Computed values

- AlRh3Ti2 (P-3m1, no. 164): r2SCAN Bader volume averaged over Ti sites 9.3 Å3, Bader volume averaged over Rh sites 20.3 Å3, Bader volume averaged over Al sites 6.0 Å3
- Rh6Sb3SiSr (P-6m2, no. 187): r2SCAN Bader volume averaged over Sr sites 16.8 Å3, Bader volume averaged over Rh sites 17.5 Å3, Bader volume averaged over Si sites 10.3 Å3, Bader volume averaged over Sb sites 19.7 Å3
- Al4AuRhY2 (Amm2, no. 38): r2SCAN Bader volume averaged over Y sites 15.9 Å3, Bader volume averaged over Rh sites 33.2 Å3, Bader volume averaged over Au sites 34.4 Å3, Bader volume averaged over Al sites 13.5 Å3
- MgNiSn (Pnma): r2SCAN Bader volume averaged over Mg sites 6.7 Å3, Bader volume averaged over Ni sites 18.4 Å3, Bader volume averaged over Sn sites 30.4 Å3